DFT results

At the PBE+D3(BJ) level, tellurium-I shows a ρ of 6.606 g/cm^3, an average distance from each atom to its closest neighbor of 2.916 Å, a length of lattice vector a of 4.315 Å, a c-axis length of 5.967 Å and a d_min(Te–any atom) of 2.916 Å. When it is measured, the density is 6.25 g/cm³ (hexagonal-rhombohedral) and a = 4.457, c = 5.927 Å (trigonal (A8)).
According to PBEsol, HfTiS4 (P-4m2) (remark: doubtful: the gap is so narrow that the bands may be inverted) has a hole effective mass (harmonic mean over directions) of 0.234 m₀.
At the r2SCAN level, WTiO4 (Pmn21) (at a pressure of 4 GPa) shows an atomic volume of 11 Å3/atom.
According to PBEsol, an atomically thin sheet of Sb2Se2Te (remark: doubtful) has a VBM depth below vacuum of 5.5 eV.
At the mBJ level, Pb3Sn2O7 (Cmcm) shows a calculated band gap of 3.0 eV.
According to PET-OMat-S (machine-learned potential), PbSn4Se5 (I4/mmm) has an atomic volume of 28 Å3/atom.
At the PBE+D3(BJ) level, selenium tetrachloride (SeCl4) (P212121) shows a calculated Eg^dir of 2.314 eV.
At the PBEsol level, tapiolite-(Mn) (manganese tantalate) (constrained to the MgTa2O6 lattice) (remark: doubtful) shows a hole effective mass (harmonic mean over directions) of 1.486 m₀.